Calculated properties

- Ir2In3 (P-3m1): r2SCAN reflectance (450 nm) 37 %, reflectance (550 nm) 47 %, reflectance (633 nm) 49 %, reflectance (650 nm) 51 %
- orthorhombic Mg14TiVO16 (No. 47): r2SCAN+U shifted to the HSE06 gap refractive index at 589 nm (along a) 1.83, refractive index at 589 nm (along b) 1.80, refractive index at 589 nm (along c) 1.84
- tetragonal CeBiO2Cl2 (No. 99): r2SCAN+U other spins edge below the valence band top 2.25 eV, other spins edge above the conduction band bottom 0.00 eV
- monoclinic Cu2ZnIn2S5 (No. 8): r2SCAN elastic constant (C44) 37.6 GPa, elastic constant (C55) 36.0 GPa, elastic constant (C66) 17.9 GPa, elastic constant (C15) -3.2 GPa, elastic constant (C25) -6.5 GPa, elastic constant (C35) 11.3 GPa